Simulation summary

HSE run on interstitial O near the interface of SiO2 on 4H-SiC(1-100), 0.0 Å into the 4H-SiC from interface 2, bonded to 1 C + 1 Si at charge +1, bonded to 2 Si at charge -2 (remark: one site in one model; a metastable level; its rebonding leaves an atom further out short of a bond; the defect moves or rebonds away from this site; its depth differs with its charge; this method missed its lab check; includes rebonding) finished: optical transition level for charge -1 → -2 above E_V of 4H-SiC = 3.02 eV, Franck-Condon shift in the final state of the -1 → -2 charge transition = 0.80 eV, mass-weighted structural difference between the equilibrium geometries in charge states -1 and -2 = 19.3 amu^½ Å